Calculated properties

Task: estimate the DD-RSH-CAM result for the point defect Ptᵢ in ordered Mg₀.₅Zn₀.₅Se (P4̄m2, #115) (atomically ordered alloy).
Answer: distance from the Pt atom to its nearest neighbour, Se (charge +2) 2.56 Å, distance from the Pt atom to its nearest neighbour, Se (charge +1) 2.33 Å and distance from the Pt atom to its nearest neighbour, Zn (charge 0) 2.37 Å

Q: What does B2GP-PLYP-D3(BJ)//ωB97X-D3(BJ) give for gaseous ZrF4(NCMe) (name: (acetonitrile)tetrafluorozirconium) (remark: not checked against measurements)?
A: The anion vertical detachment energy (the anion is rearranged) is 3.00 eV.

Q: What does PBEsol on HSE06 geometries give for the (O_N–O_N) defect complex in aluminium nitride (AlN) (charge -1, spin 1/2, about C1 symmetry, nucleus: Al with 3 N at 1.94 to 1.98 Å and 1 Al at 2.54 Å, 3.0 Å from the atom with the most spin) (remark: this charge is never the stable one)?
A: The quadrupole coupling eQVzz/h of ²⁷Al is -8.65 MHz and the net spin on the atom (in its Voronoi cell) is 0.150 electrons.

Q: What does r²SCAN-D4//ωB97X-D3(BJ) give for the product complex of the gas-phase protolysis Ir(MeCp)(cod) + N2H4 → Ir(NH2NH)(cod) + MeCpH (singlet; MeCpH: 1-methylcyclopentadiene, cod: 1,5-cyclooctadiene) (remark: not checked against measurements)?
A: The enthalpy at 298 K relative to the separated reactants is 44.9 kJ/mol.

Q: What does r2SCAN meta-GGA give for a Ga atom (bonded to 5 O; 3.08 Å from the defect) at an O vacancy with one H 3.0 Å away (charge -1; as H on metal; the missing O was bonded to 2 In and 1 Zn; the metals nearest to the vacant site are In at 1.4 Å, In at 2.4 Å, Zn at 2.6 Å, Ga at 3.1 Å and In at 3.7 Å) in low-density amorphous InGaZnO₄ (4.75 g/cm³) (remark: such values missed their lab check; a learned potential made the glass; metals trap two of the electrons, and in HSE06 such forms are almost never as stable as charge +1)?
A: The quadrupole coupling C_Q of ⁷¹Ga is -16.8 MHz and the field-gradient asymmetry η is 0.62.

Task: estimate the binary-encounter-Bethe (BEB) theory on G0W0 levels//ωB97X-D3(BJ) result for gaseous MoSF (name: fluorosulfidomolybdenum) (remark: not checked against measurements).
Answer: peak total electron-impact ionization cross section 10.3 Å² and electron energy at the peak of the ionization cross section 72 eV

Task: estimate the PBEsol on r²SCAN+rVV10 geometries result for an unsupported (0001) nanosheet of 6 cation layers taken from the wurtzite polymorph of ZnO (P6_3mc) (2×2 supercell, 3 NH₂⁻ adsorbed on the positive surface and as many H⁺ on the negative surface per 36 Å² cell) (remark: not checked against measurements; the relaxation didn't fully converge; unsure, as the film's gap is nearly or fully closed in r2SCAN+rVV10; includes the effect of the field from its faces' net charge).
Answer: excess energy per surface area (mean of both faces, relative to the crystal and free NH3 at 0 K) 0.924 J/m² and energy relative to the bulk wurtzite (P63mc) phase and free NH3 at 0 K 173.7 meV per cation

Q: What does RPBE give for B/Au(111) (single adatom) (remark: the same calculation in r2SCAN+rVV10 missed its lab check on barriers)?
A: The hopping diffusion barrier in the easiest direction is 0.088 eV.

Task: estimate the ωB97M-V/SMD//B3LYP-D4 result for the aqueous oxidation of the Ge-Ge bond of GeH3-GeH3 (a cluster model of germanium) by H2O2 with HF (concerted oxidation pathway, 3 extra explicit waters, 1 mol L⁻¹ pre-associated etchant) (remark: this method missed its lab check; probably too high, as this functional overestimates saddles with a long O-O bond).
Answer: electronic energy of the transition state relative to the separated reactants (2 Ge-O bonds form, Ge-Ge breaks, O-O breaks and H transfer) 130.7 kJ/mol

Q: What does harmonic transition-state theory on RPBE//rev-vdW-DF2 give for the reaction HI* → H* + I* on Rh(111) precovered with 3.0 CH2CHCH2 per nm² (1.01 nm² cell) (remark: the saddle is mainly another motion than the bond's breaking)?
A: The log10 of the backward rate constant in s⁻¹ (300 °C, per site at unit coverages) is -1.9.

Q: What does optB86b-vdW on r²SCAN geometries give for the point defect Ir_N in tungsten mononitride (WN) (Pm3̄m, #221) (Δμ_i ≤ 0 and vacancy E_f ≥ 0 as the only bounds on the rich limits, no limits from other compounds) (remark: not checked against measurements)?
A: The solution energy (W-rich, Ir from bulk Ir) is 3.20 eV and the solution energy (N-rich, Ir from bulk Ir) is 4.28 eV.

Q: What does HSE06 on r²SCAN geometries give for the 30 In atoms in amorphous indium gallium zinc oxide with an atomic ratio of In:Ga:Zn = 5:1:6 (non-defective cell, melt-quench realization 5) (remark: such values missed their lab check, which had only other elements; a learned potential made the glass)?
A: The mean size of the quadrupole coupling C_Q of ¹¹⁵In (over all) is 205 MHz, the mean size of the quadrupole coupling C_Q of ¹¹⁵In (over the 19 bonded to 5 O) is 215 MHz and the mean size of the quadrupole coupling C_Q of ¹¹⁵In (over the 10 bonded to 6 O) is 188 MHz.

Q: What does RPBE ΔSCF on r²SCAN+rVV10 geometries give for a surface Ir atom (bonded to 9 Ir, and to O of the adsorbate; 1.2 Å below the adsorbate-free surface's top heavy atom) beside intact adsorbed SiMe3(OH) on 0.25 ML O(fcc)/Ir(111)-(2×2) (coverage = 0.98/nm2) (remark: its lab check passed, but had no case like this)?
A: The core-level Ir 4f7/2 binding energy (from the Fermi level, calibrated to one measured line) is 60.45 eV and the core-level Ir 4f7/2 binding-energy shift (relative to the substrate's own line) is -0.36 eV.

Task: estimate the HSE06 on r²SCAN+rVV10 geometries result for silicon-doped, cation-deficient Al₀.₇₅Sc₀.₂₅N, hexagonal BN-like polymorph with planarity enforced, 6.25% dopant and 2.08% compensating vacancies on cation sites (on a wurtzite-phase (0001) template at +1% epitaxial strain, single quasirandom Al₃₂Sc₁₂Si₃N₄₈ supercell) (remark: this method missed its lab check).
Answer: calculated band gap (counting any defect levels) 3.03 eV

Q: What does r²SCAN+rVV10//rev-vdW-DF2 give for loss of the cyclo-CH₂CH₂CHCHCH₂CHCHCH ligand from Pt(cyclo-CH₂CH₂CHCHCH₂CHCHCH)(CH₃)₂* to the Pt(111) surface, leaving Pt(CH₃)₂* (remark: the same calculation in rev-vdW-DF2 missed its lab check; an adsorbate's ring lies on the surface, and has nearly left its metal)?
A: The activation barrier from the adsorbed reactant is 0.72 eV.

Task: estimate the HSE06 on r²SCAN geometries result for O_i at the 30° Ga-core Shockley partial in gallium(III) antimonide (GaSb) (F4̄3m, #216) (Burgers vector 1/6⟨112⟩, line along ⟨110⟩, glide plane (111), core structure: glide set, with its core atoms paired along the line, one defect per 17.3 Å of line) (remark: the same calculation in r2SCAN missed its lab check in Si; an electronic state is unsure).
Answer: binding energy to the dislocation (positive if they attract, Fermi level 0.1 eV above the valence band) 1.06 eV and binding energy to the dislocation (positive if they attract, Fermi level 0.69 eV above the valence band) 1.06 eV

Q: What does r2SCAN meta-GGA give for interstitial H in amorphous In-Sn-Zn oxide (In:Sn:Zn = 4:1:1) (150-atom sample no. 1, Fermi level at the conduction band minimum, against ½H2) (remark: a learned potential made the glass; not checked against measurements; the trap may ionise in a larger cell; includes a lasting rearrangement of the glass)?
A: The formation energy at the most stable site (charge -1, as a hydroxyl beside two trapped electrons) is 0.43 eV.

Q: What does r2SCAN meta-GGA give for Ga on N's site in MoN (Pnma) (remark: not checked against measurements; the perfect host can distort, which makes this less sure)?
A: The solution energy (against bulk Ga and N2) is 5.64 eV.

Q: What does a mean-field microkinetic model on r²SCAN+rVV10//rev-vdW-DF2 (worse than guessing on published processes) give for thermal ALD of CoAl on Al/Co-terminated CoAl(110) from CoCp(CO)2, then Al(N(CH3)2)3, then H2 (doses: 10 Pa for 2 s then 100 Pa for 10 s then 100 Pa for 10 s, with 5 s purges) (remark: this model missed its lab check; the model has no sink for the precursor's carbon, so any that stays limits growth; the slab's lower magnetic state isn't used; self-limited growth, off the film's composition, with solid C favoured)?
A: The net Al growth per cycle (400 °C) is 0.029 atoms/nm².

Task: estimate the PBEsol ΔSCF on r²SCAN+rVV10 geometries result for a Cl atom (bonded to 2 Ga of the surface) of reacted MoO2Cl2 (split into ClMoO2 (on Ga and O) and Cl (on Ga)) on beta-Ga₂O₃ (010) (clean surface) (coverage = 0.73/nm2) (remark: its lab check passed, but had no case like this; the surface is metastable, as it has a lower form; other products may be lower).
Answer: core-level Cl 2p3/2 binding energy (from the vacuum level of the adsorbate-free surface, calibrated to one measured line) 205.29 eV

Q: What does binary-encounter-Bethe (BEB) theory on G0W0 levels//ωB97X-D3(BJ) give for gaseous Ti(NEt2)4 (name: tetrakis(diethylamido)titanium) (remark: not checked against measurements)?
A: The peak total electron-impact ionization cross section is 64.3 Å² and the electron energy at the peak of the ionization cross section is 72 eV.

Q: What does HSE06 hybrid DFT give for Co on Hf's site in HfSiO4 (I41/amd) (net spin 4 μB at charge -1 and 3 μB at charge -2) (remark: such values missed their lab check)?
A: The relaxation energy (charge -1, from the geometry of charge -2) is 0.97 eV, the Huang Rhys factor (charge -1, from the geometry of charge -2) is 21, the effective phonon energy (charge -1, along the -1/-2 configuration coordinate) is 37 meV, the relaxation energy (charge -2, from the geometry of charge -1) is 0.99 eV, the Huang Rhys factor (charge -2, from the geometry of charge -1) is 24 and the effective phonon energy (charge -2, along the -1/-2 configuration coordinate) is 33 meV.

Task: estimate the transition-state theory on r²SCAN+rVV10 result for the reaction Si-O + H2O → Si-OH + H-O of one molecule with one Si-O bond in TiSi₂O₆ (amorphous) (representative scissile bond of 1.61 Å, attacked Si center 4-fold coordinated by O, departing O 2-fold by Si with a bond angle of 155°) (remark: not checked against measurements; a learned potential made the glass; other bonds change too; the search is unsure in glasses with a metal; includes the molecule's move from another atom, where it may react more easily; no tunnelling or back reaction).
Answer: log10 of the rate constant in s⁻¹ (once the molecule is beside the bond, 400 °C) -0.3 and log10 of the rate constant in s⁻¹ (once the molecule is beside the bond, 900 °C) 5.0

Task: estimate the r²SCAN on HSE06 geometries result for the (Ba_Hf–Ba_Hf) defect complex in monoclinic hafnium(IV) oxide (charge -1, spin 1/2, about C1 symmetry, nucleus: Hf with 7 O at 2.03 to 2.23 Å, 6.57 Å from the atom with the most spin) (remark: this charge is never the stable one).
Answer: net spin on the atom (in its Voronoi cell) 0.001 electrons